Calculated properties

Within LDA on r2SCAN+rVV10 geometries, a free-standing (001) slab of polar orthorhombic (Pca21) Hf0.5Zr0.5O2 with 6 cation layers (polar axis c, Hf and Zr in alternate planes, 1×2 cell, with 2 × (OH⁻ added on the positive face and H⁺ added on the negative face), doped with 2 Lu for Hf and 1 O vacancy per 53 Å² cell, dopants in the outermost cation layer at the polarization's negative face) (remark: not checked against measurements) is found to have a solution energy (taking up bixbyite Lu2O3 and giving off monoclinic HfO2) of -0.391 eV per Lu.